First-principles data

β-Si3N4(0001) with 6.0 NH2 and 6.0 NH per nm², Si atom (in a molecule with no bond to the surface; bonded to H and 3 N) of intact adsorbed SiH(NMe2)3, coverage 0.67 per nm² by HSE06 ΔSCF on r2SCAN+rVV10 geometries (remark: its lab check passed, but had no case like this) => EB(Si 2p3/2) (adsorbate-free surface E_vac = 0, calibrated to one experimental line) 105.76 eV, Si 2p3/2 core-level shift with respect to the substrate line 1.09 eV
hydroxylated monoclinic HfO2(-111), with 2.3 terminal OH and 2.3 bridging OH per nm², Si atom (in H3OSi; bonded to 2 H and O, and to 2 O of the surface) of the adsorbed product of the step O-SiH2(NHtBu)* + H2O → O-SiH2(OH)* + tBuNH2 (earlier: SiH2(NHtBu)2 binds at O-H and loses NHtBu as tBuNH2), coverage 0.76 per nm² by r2SCAN ΔSCF on r2SCAN+rVV10 geometries (remark: its lab check passed, but had no case like this; the product may have lower forms) => EB(Si 2p3/2) (adsorbate-free surface E_vac = 0, calibrated to one experimental line) 106.72 eV
Si(100)-2×1 surface saturated with H–Si–Si–NH2 dimers, all oriented the same way within a row, surface Si atom (bonded to H and 2 Si, and to F of the adsorbate; 1.6 Å below the adsorbate-free surface's top heavy atom) beside reacted SF6 (split into F4S (with no bond to the surface) and 2 × F (on Si)), coverage 0.85 per nm² by HSE06 ΔSCF on r2SCAN+rVV10 geometries (remark: its lab check passed, but had no case like this; other products may be lower) => EB(Si 2p3/2) (adsorbate-free surface E_vac = 0, calibrated to one experimental line) 104.79 eV, Si 2p3/2 core-level shift with respect to the substrate line 1.44 eV
bare Si0.5Ge0.5(100), with buckled dimers (p(2×2)), surface Si atom (bonded to 3 Si and Ge, and to Ru of the adsorbate; 1.7 Å below the adsorbate-free surface's top heavy atom) beside intact adsorbed Ru(EtCp)2, coverage 0.82 per nm² by HSE06 ΔSCF on r2SCAN+rVV10 geometries (remark: its lab check passed, but had no case like this; one random arrangement of the alloy; partly dissociated, with a bond stretched by over 18%) => EB(Si 2p3/2) (adsorbate-free surface E_vac = 0, calibrated to one experimental line) 104.35 eV, Si 2p3/2 core-level shift with respect to the substrate line 0.12 eV